| Formula | Symmetry | Theory | Result |
|---|---|---|---|
| rhombohedral Al3CrO8Zn2 | No. 166 | r2SCAN meta-GGA | unit cell dimension a 5.731 Å; lattice parameter c 14.26 Å; volumetric mass density 4.811 g/cc; mean nearest-neighbor separation 1.923 Å |
| monoclinic AgAl2Cu3Ga2Te8 | No. 5 | HSE06 hybrid DFT | unit cell dimension a 8.565 Å; length of lattice vector b 12.41 Å; lattice parameter c 8.569 Å; volumetric mass density 5.518 g/cc; mean nearest-neighbor separation 2.615 Å; conventional-cell β 90.00 ° |